| Crystal | Symmetry | Method | Bulk modulus [GPa] |
|---|---|---|---|
| CuGeF6 | P-3 | SevenNet-0 (machine-learned potential) | 20 |